amorphous InGaZnO4 generated with a cooling rate of 270 K/ps, Ga atom (bonded to 4 O; 3.21 Å from the defect) at an O vacancy holding one H (charge -1; as H on metal; the missing O was bonded to 2 In and 1 Ga; nearest metals Zn at 1.5 Å, In at 1.9 Å, Zn at 2.1 Å, Zn at 2.6 Å and Ga at 3.0 Å); HSE06 on r²SCAN geometries (remark: such values missed their lab check; a learned potential made the glass; metals trap two of the electrons, and in HSE06 such forms are almost never as stable as charge +1; includes a lasting rearrangement of the glass); ⁷¹Ga quadrupole coupling constant (C_Q): 21.4 MHz